Q: What does DFT (r2SCAN) give for a Zn atom (bonded to 4 O; 2.71 Å from the defect) at interstitial H (charge -1; as a hydroxyl; nearest metals In at 2.6 Å, Zn at 2.7 Å, In at 2.7 Å, Ga at 3.0 Å and Ga at 3.1 Å) in amorphous InGaZnO4 of low density (4.75 g/cm³) (remark: not checked against measurements; a learned potential made the glass; metals trap two of the electrons, and in HSE06 such forms are almost never as stable as charge +1; without the cell's charged background, about 0.2 eV higher per unit of positive charge; with the core hole its sign may differ)?
A: The initial-state Zn 1s binding-energy shift (relative to its element's mean in the defect-free film) is 0.40 eV and the initial-state Zn 1s binding-energy shift (relative to the same atom without the defect) is 0.06 eV.